Calculated properties

MoGeSi in I4mm, Ga substituting for Ge, 1 in 9 by PET-OMat-S (machine-learned potential) => substitution energy -0.08 eV
Pb2 Se2 Sn1 Te1 in C2/m, No. 12, substitutional gallium impurity at the tin site (GaSn), 1 in every 5 substituted by DFT-PBEsol (remark: doubtful) => substitution energy 0.31 eV
Ge1 Hf1 O8 Ti1 Zr1 in I-4, No. 82, substitutional bismuth impurity at the hafnium site (BiHf), 1 in every 4 substituted by AM05 (remark: doubtful: it includes the strain energy of another functional's geometry) => substitution energy 8.70 eV
S1 Se1 Zn2 in P-4m2, No. 115, substitutional phosphorus impurity at the sulfur site (PS), 1 in every 8 substituted by DFT-PBE (remark: doubtful) => substitution energy 2.09 eV
WSSe in P-6m2, Bi substituting for Se, 1 in 8 by r2SCAN+D3(BJ) => substitution energy 2.64 eV
YScPt2Bi2 intermetallic in P-4m2, No. 115, substitutional selenium impurity at the bismuth site (SeBi) (site 2 of 2), 1 in every 8 substituted by PET-MAD-S 1.6+D3(BJ) (machine-learned potential) => substitution energy -0.02 eV
MgCu2 intermetallic in Fd-3m, No. 227, substitutional zinc impurity at the copper site (ZnCu), 1 in every 16 substituted by DFT-PBE => substitution energy -0.22 eV
Heusler LiAg2In in Fm-3m, Mn substituting for Li, 1 in 8 by DFT-PBE (remark: doubtful: it includes the strain energy of another functional's geometry) => substitution energy 1.22 eV
Cd2 S1 Se1 in R3m, No. 160, substitutional antimony impurity at the selenium site (SbSe), 1 in every 7 substituted by PBE+D3 (remark: doubtful: it includes the strain energy of another functional's geometry) => substitution energy 2.44 eV
Al4TeSe2S in P3m1, I substituting for Se (site 1 of 2), 1 in 8 by DFT (LDA) (remark: doubtful: it includes the strain energy of another functional's geometry) => substitution energy 1.04 eV
M-YTaO4, substitutional hafnium impurity at the yttrium site (HfY), 1 in every 4 substituted by DFT-PBE (remark: doubtful) => substitution energy 2.25 eV
A-type Y2O3 in P-3m1, No. 164, substitutional lanthanum impurity at the yttrium site (LaY), 1 in every 18 substituted by DFT-PBEsol (remark: doubtful: it includes the strain energy of another functional's geometry) => substitution energy 0.64 eV